Calculated properties

Crystal; Space group; System; Theory; Remark; Result
In₆TeO₁₂; R3̄, No. 148; vacancy on the Te sublattice (V(Te)); r2SCAN with HSE06 band edges; further charges may be stable; "no. of unpaired e⁻ (charge +4) 2; no. of unpaired e⁻ (charge +3) 1; no. of unpaired e⁻ (charge -1) 1; no. of unpaired e⁻ (charge -2) 0.00"
Cu₂GeS₃; Imm2, No. 44; substitutional Mn impurity at the Cu site (Mn(Cu)); r2SCAN with HSE06 band edges; further charges may be stable; no. of unpaired e⁻ (charge +1) 5
LiTiF5; C2/c; interstitial F; r2SCAN with HSE06 band edges; -; "no. of unpaired e⁻ (charge +1) 0.00; no. of unpaired e⁻ (charge 0) 1; no. of unpaired e⁻ (charge -1) 0.00"
NaPO3NH3; P63; C on N's site; r2SCAN with HSE06 band edges; -; "no. of unpaired e⁻ (charge +1) 0.00; no. of unpaired e⁻ (charge 0) 1; no. of unpaired e⁻ (charge -1) 0.00"
GaS; R3̄m, No. 166; substitutional N impurity at the S site (N(S)); r2SCAN+rVV10 with HSE06 band edges; -; "no. of unpaired e⁻ (charge 0) 1; no. of unpaired e⁻ (charge -1) 0.00"
Sr₂TiO₃F₂; P4/nmm, No. 129; O antisite on the F site (O(F)), site 2c at 0.25 0.25 0.56; r2SCAN with HSE06 band edges; further charges may be stable; "no. of unpaired e⁻ (charge 0) 1; no. of unpaired e⁻ (charge -1) 0.00"
CdGa₄As₄Se; R3m, No. 160; vacancy on the As sublattice (V(As)), site 3a at 0 0 0.05; r2SCAN with HSE06 band edges; further charges may be stable; "no. of unpaired e⁻ (charge +3) 0.00; no. of unpaired e⁻ (charge +1) 0.00; no. of unpaired e⁻ (charge 0) 1; no. of unpaired e⁻ (charge -1) 0.00"
SrBi₆O₄(PO₄)₄; P1̄, No. 2; substitutional La impurity at the Sr site (La(Sr)); r2SCAN with HSE06 band edges; -; "no. of unpaired e⁻ (charge +1) 0.00; no. of unpaired e⁻ (charge 0) 1; no. of unpaired e⁻ (charge -1) 0.00"
Rb₄Mg₃H₁₀; Cmce, No. 64; substitutional Sc impurity at the Mg site (Sc(Mg)), site 8f at 0 0.12 0.84; r2SCAN with HSE06 band edges; -; "no. of unpaired e⁻ (charge +1) 0.00; no. of unpaired e⁻ (charge 0) 1; no. of unpaired e⁻ (charge -1) 2"
InBr₃; R3̄, No. 148; substitutional Se impurity at the Br site (Se(Br)); r2SCAN+rVV10 with HSE06 band edges; -; "no. of unpaired e⁻ (charge +3) 0.00; no. of unpaired e⁻ (charge +1) 0.00; no. of unpaired e⁻ (charge 0) 1; no. of unpaired e⁻ (charge -1) 0.00"
MgSiAsP; Cc, No. 9; substitutional O impurity at the As site (O(As)); r2SCAN with HSE06 band edges; -; "no. of unpaired e⁻ (charge +1) 0.00; no. of unpaired e⁻ (charge 0) 1; no. of unpaired e⁻ (charge -1) 0.00"
orthorhombic ZnGeN₂; Pna2₁, No. 33; substitutional Al impurity at the Ge site (Al(Ge)); r2SCAN with HSE06 band edges; further charges may be stable; "no. of unpaired e⁻ (charge 0) 1; no. of unpaired e⁻ (charge -1) 0.00"
HP2-SiS₂; -; vacancy on the S sublattice (V(S)), site 4e at 0.41 0.14 0.58; r2SCAN with HSE06 band edges; -; "no. of unpaired e⁻ (charge +2) 0.00; no. of unpaired e⁻ (charge 0) 0.00; no. of unpaired e⁻ (charge -1) 1; no. of unpaired e⁻ (charge -2) 0.00"
Li₃TlTiS₄; P4̄3m, No. 215; substitutional Mg impurity at the Li site (Mg(Li)); r2SCAN+rVV10 with HSE06 band edges; -; "no. of unpaired e⁻ (charge +1) 0.00; no. of unpaired e⁻ (charge 0) 1"
Ba2SrSeO6; Fm-3m; K on Ba's site; r2SCAN with HSE06 band edges; further charges may be stable; "no. of unpaired e⁻ (charge 0) 1; no. of unpaired e⁻ (charge -1) 0.00"
Ba₃Hf₂O₇; I4/mmm, No. 139; vacancy on the Hf sublattice (V(Hf)); r2SCAN with HSE06 band edges; -; "no. of unpaired e⁻ (charge -3) 1; no. of unpaired e⁻ (charge -4) 0.00"
Ba₂CaBi₂; Cmc2₁, No. 36; substitutional O impurity at the Bi site (O(Bi)), site 4a at 0 0.18 0.74; r2SCAN+rVV10 with HSE06 band edges; -; "no. of unpaired e⁻ (charge +1) 0.00; no. of unpaired e⁻ (charge 0) 1"
Ba2InNbO6; Fm-3m; Mg on In's site; r2SCAN with HSE06 band edges; -; "no. of unpaired e⁻ (charge +2) 1; no. of unpaired e⁻ (charge +1) 0.00; no. of unpaired e⁻ (charge -1) 0.00"
ZrO₂; Pca2₁, No. 29; substitutional B impurity at the Zr site (B(Zr)); r2SCAN with HSE06 band edges; -; "no. of unpaired e⁻ (charge +3) 0.00; no. of unpaired e⁻ (charge +2) 1; no. of unpaired e⁻ (charge +1) 0.00; no. of unpaired e⁻ (charge -1) 0.00"
AgCuCdSiSe₄; I4̄, No. 82; substitutional N impurity at the Se site (N(Se)); r2SCAN with HSE06 band edges; further charges may be stable; "no. of unpaired e⁻ (charge 0) 1; no. of unpaired e⁻ (charge -1) 0.00"
KAuSe; Cmcm, No. 63; vacancy on the K sublattice (V(K)); r2SCAN+rVV10 with HSE06 band edges; further charges may be stable; "no. of unpaired e⁻ (charge 0) 1; no. of unpaired e⁻ (charge -1) 0.00"
X1-Y₂SiO₅; -; substitutional F impurity at the O site (F(O)), site 4e at 0.11 0.12 0.94; r2SCAN with HSE06 band edges; further charges may be stable; "no. of unpaired e⁻ (charge +1) 0.00; no. of unpaired e⁻ (charge 0) 1"
c-Si; -; Si self-interstitial (Siᵢ); r2SCAN with HSE06 band edges; further charges may be stable; "no. of unpaired e⁻ (charge +2) 0.00; no. of unpaired e⁻ (charge 0) 0.00; no. of unpaired e⁻ (charge -1) 1"
Na4AgF5; Immm; Na vacancy, site 4i at 0 0 0.4; r2SCAN with HSE06 band edges; "further charges may be stable; Its formation energy is below zero at every Fermi level, so either the crystal takes up this defect in bulk, or a competing phase that would limit it isn't listed"; "no. of unpaired e⁻ (charge 0) 1; no. of unpaired e⁻ (charge -1) 0.00"
Na₂BeB₂O₅; C2/c, No. 15; B antisite on the Be site (B(Be)); r2SCAN with HSE06 band edges; -; "no. of unpaired e⁻ (charge +1) 0.00; no. of unpaired e⁻ (charge 0) 1; no. of unpaired e⁻ (charge -1) 0.00"
ScPSe₃S; P1̄, No. 2; substitutional N impurity at the Se site (N(Se)), site 2i at 0.12 0.54 0.79; r2SCAN+rVV10 with HSE06 band edges; -; "no. of unpaired e⁻ (charge +1) 0.00; no. of unpaired e⁻ (charge 0) 1; no. of unpaired e⁻ (charge -1) 0.00"
Nb2O2(SO4)3; Pna21; interstitial Cu; r2SCAN with HSE06 band edges; further charges may be stable; "no. of unpaired e⁻ (charge +3) 0.00; no. of unpaired e⁻ (charge +2) 1; no. of unpaired e⁻ (charge +1) 0.00; no. of unpaired e⁻ (charge 0) 1"
BaAuSF; Cmme, No. 67; F self-interstitial (Fᵢ); r2SCAN with HSE06 band edges; -; "no. of unpaired e⁻ (charge 0) 1; no. of unpaired e⁻ (charge -1) 0.00"
V2O5; Cmcm; interstitial H; r2SCAN+rVV10 with HSE06 band edges; further charges may be stable; "no. of unpaired e⁻ (charge +1) 0.00; no. of unpaired e⁻ (charge 0) 1"
β-Si₃N₄; P6₃/m, No. 176; C in an interstitial position (Cᵢ); r2SCAN with HSE06 band edges; -; no. of unpaired e⁻ (charge -2) 0.00
Lu2Sn2O7; Fd-3m; Sn vacancy; r2SCAN with HSE06 band edges; -; "no. of unpaired e⁻ (charge +4) 2; no. of unpaired e⁻ (charge +3) 1; no. of unpaired e⁻ (charge +2) 0.00; no. of unpaired e⁻ (charge +1) 1; no. of unpaired e⁻ (charge 0) 0.00; no. of unpaired e⁻ (charge -1) 1"
hexagonal La2O3; P-3m1; Pd on La's site; r2SCAN with HSE06 band edges; further charges may be stable; "no. of unpaired e⁻ (charge +2) 1; no. of unpaired e⁻ (charge +1) 0.00; no. of unpaired e⁻ (charge -1) 0.00; no. of unpaired e⁻ (charge -3) 0.00"